First-principles data

Calculations on Gd2GeB2O8 (No. 14) with r2SCAN yield a K0 of 137 GPa. Calculations on Ba6ZrS8 (No. 225) with r2SCAN+rVV10 yield a total magnetic moment per atom of 0.0 μB/atom. With r2SCAN, we obtain for AgC3O5N5 (No. 14) a G of 7 GPa and an E-modulus of 17 GPa. As measured, GaTe (C2/m) has a band gap of 1.66 eV (298 K). Calculations on m-GaTe with an optimally tuned hybrid with spin-orbit coupling yield a calculated band gap Eg of 1.8 eV. Calculations on Cs2PbBi2 (C2/m) with r2SCAN+rVV10 yield a crystal density of 6.77 g/cm3, an energy relative to competing phases of 32 meV/atom and a cohesive energy per atom of 2.38 eV/atom. Calculations on MgTa2N4 (No. 63) with r2SCAN+rVV10 yield an average volume per atom of 11 A^3/atom. With PBEsol, we obtain for the (111) surface of NbRe (Cmmm) a γ_surf of 3.0 J/m^2. With r2SCAN, we obtain for a dilute B solute in HfNb3C4 (Pm-3m) a ΔH_sol(B on C site) of -0.08 eV, an enthalpy of solution of B substituting for C at the solubility limit of 0.50 eV and a misfit volume of substitutional boron on the carbon sublattice of 2.0 Å^3. With r2SCAN+rVV10, we obtain for Ti5Sn2C3 (No. 166) a K0 of 165 GPa. Calculations on the (331) surface of Fe2TiSi (Fm-3m) (no spin) with r2SCAN yield a γ_surf of 3.3 J/m^2. Calculations on V8CN8 (No. 187) (no spin) with r2SCAN yield an average volume per atom of 8 A^3/atom. Calculations on the (10-10) surface plane of ordered Cs0.75K0.25 (No. 194) with r2SCAN+rVV10 yield a vacuum work function of 2.0 eV. Calculations on AgCd2GaSe2S2 (No. 42) with HSE06 yield a calculated band gap Eg of 1.8 eV. Calculations on the (0 1 0) surface plane of Zr2AlSi2 (No. 71) with r2SCAN yield a γ_surf of 1.5 J/m^2. With r2SCAN, we obtain for the (011) surface of ScZn11Al (Imm2) a γ_surf of 1.0 J/m^2. With the study of adsorption in BEEF-vdW (on RPBE's structures), we obtain for the (1 1 0) surface plane of half-Heusler TiPdSn (slab: large) a BEEF-vdW ensemble standard deviation of the NH3 adsorption energy of 0.15 eV.